DFT results

1. Ni3Sb [#59]: PBEsol+DMFT at 600 K with a fixed double counting magnetic ions' share of the states at the poorer edge of the gap by DMFT, taken as 0 if there is no gap or a wide band sets it 0.0 %
2. 2H-BaCoO3 [P63/mmc], double counting: fixed, kelvin: 600: PBEsol+DMFT at 600 K with a fixed double counting magnetic ions' share of the states at the poorer edge of the gap by DMFT, taken as 0 if there is no gap or a wide band sets it 0.0 %